Calculated properties

Formula & System & Functional & Shortest H-Ru distance (adsorbate H, surface Ru) [Å] \\
\hline
H adsorbed on the Ru(0001) surface with 1.9 preadsorbed EtCp ligands per nm² & slab area 1.59 × 10⁻¹⁴ cm² per cell & rev-vdW-DF2 & 1.88 \\